Calculated properties

r2SCAN meta-GGA gives a (0001)-oriented surface of La2Pd6Al intermetallic in R-3m (film thickness 11.6 Å) a density of states within about 0.2 eV of the Fermi level of 0.342 states/eV per atom.

PET-OMAD-S (machine-learned potential) gives In2SbAsS6Se2 in P1 a volume of 27.0 Å³ per atom.

HSE06 hybrid DFT predicts that a (11-20)-oriented surface of indium aluminum antimonide (InAl3Sb4) in R3m (film thickness 8.8 Å) has an ionization potential of 5.19 eV.

DFT (PBEsol) predicts that the (110) surface of K2YO6I in Fm-3m (8.7 Å film) has a surface energy of 1.19 J/m².

HSE06 hybrid DFT gives Cl on the F site in Cs4HF3 in Pm-3m (sublattice concentration 1/12) (remark: doubtful: it includes the strain energy of another functional's geometry) a substitution energy of 1.52 eV.

HSE06 hybrid DFT predicts that Li2HgHF6(100) in C2/m (film thickness 5.6 Å) (remark: doubtful: it includes the strain energy of another functional's geometry) has a surface energy of 0.16 J/m².

HSE06+D3(BJ) gives a neutral missing Se atom (site 5 of 5) in Hf2TaSSe5 in P3m1 (cell size N_atoms = 36) a density of states within about 0.4 eV of the Fermi level of 0.278 states/eV per atom.

r2SCAN meta-GGA predicts that La4PdPSeS in P2/m has a volume of 27.6 Å³ per atom.

MACE-MPA-0 (machine-learned potential) gives Y4CuAg3Se8 in P3m1 a volume of 26.1 Å³ per atom.

r2SCAN meta-GGA predicts that Ru2CoAl3 intermetallic in P4/nmm has a theoretical band gap of 0.00 eV.

mTASK gives Y6SiAs2Se3 in C2/m a density of states within about 0.4 eV of the Fermi level of 0.245 states/eV per atom.

r2SCAN meta-GGA gives lanthanum cobalt antimonide (LaCoSb2) in P4/nmm a density of states within about 0.2 eV of the Fermi level of 0.488 states/eV per atom, a spin polarisation near the Fermi level of -25.65 % and a largest spin moment on one atom of 1.348 μB.

DFT (PBEsol) predicts that the (11-20) surface of YbHgSn in P63mc (7.2 Å film) has a surface energy of 0.86 J/m².

r2SCAN+D3(BJ) predicts that Au2BrI in P4_2cm has a mean electron effective mass of 0.50 electron masses.

rVV10 predicts that a substitutional Be dopant (site 1 of 2) in 2H graphite (C) (sublattice concentration 1/48) has a theoretical gap between filled and empty levels of 0.000 eV.

BLYP gives Rb6Na2Au4BiSb3 in Cm (remark: doubtful: it includes the strain energy of another functional's geometry) an energy of mixing from Rb3NaAu2Sb2 and Rb3NaAu2Bi2 in the Pm structure of 2.447 meV/atom.

HSE06 hybrid DFT predicts that the (110) surface of TiVAl2 in P4/mmm (7.7 Å film) has a density of states within about 0.2 eV of the Fermi level of 0.451 states/eV per atom.

HSEsol gives Y5Sn3 in P63/mcm a density of states within about 0.4 eV of the Fermi level of 0.465 states/eV per atom.

DFT-LDA predicts that TiMo3Se5Te3 in P1 has a density of states within about 0.4 eV of the Fermi level of 0.394 states/eV per atom.

AM05 gives the (010) surface of BaCuBiSe3 in P21/m (4.2 Å film) an electron affinity of 2.59 eV.

HSE06 hybrid DFT predicts that KLiMnCl6 in P312 has a net magnetic moment of 0.33 μB per atom.

PBEsol+D3(BJ) predicts that Sn2Ge2S3Se5 in Pm has a hole mass (harmonic mean over directions) of 0.439 m_e.

BEEF-vdW predicts that Sb substituting for S (site 2 of 3) in PtTa2S6 in C2/m (1 in 18) has a density of states within about 0.4 eV of the Fermi level of 0.225 states/eV per atom.

PBEsol+DMFT predicts that the (10-10) surface of Nb2Mn3Al in P63/mmc (8.3 Å film) has a largest lasting moment of a d shell in the paramagnet of 3.161 μB and a largest instantaneous moment of a d shell of 3.399 μB.

WC predicts that Se on the Sb site (site 1 of 4) in Al6NAsSb4 in C2 (sublattice concentration 1/16) (remark: doubtful: it includes the strain energy of another functional's geometry) has a substitution energy of -1.40 eV.

PET-OMat-S (machine-learned potential) predicts that La3Co3Ni3As5P in P2 (far pair) has an interaction energy of the pair (negative for attraction) of 0.121 eV.

WC gives the (111) surface of Mg2C in Fm-3m (15.7 Å film) (remark: doubtful: it includes the strain energy of another functional's geometry) a surface energy of 0.94 J/m².

r2SCAN meta-GGA predicts that a thin film exposing the (11-20) face of hafnium zinc nitride (Hf2ZnN) (≈10-Å-thick layer with the outermost Zn substituted by Mn, indices in the ordered crystal's lattice basis) has a net magnetic moment of 0.32 μB per atom.

OFR2 predicts that MgWRh6 in P4/mmm has a density of states within about 0.4 eV of the Fermi level of 0.849 states/eV per atom.

PET-MAD-S 1.6 (machine-learned potential) gives Cs2Rb4Au6Sb3As in Pm a formation energy of -0.57 eV per atom.

HISS gives GeSi2C2Sn in P6_3mc a density of states within about 0.4 eV of the Fermi level of 0.063 states/eV per atom.

DFT (PBEsol) gives Fr2ScInCl6 in Fm-3m a theoretical smallest direct gap of 2.460 eV.